DFT results

DFT (r2SCAN) run on Mo at the (10-12)[1-210] symmetric tilt grain boundary of hcp Ru, on the Ru site under the strongest compression, 1 solute/0.69 nm² (remark: this method missed its lab check) finished: segregation energy from a substitutional site in bulk Ru (negative if bound) = -0.02 eV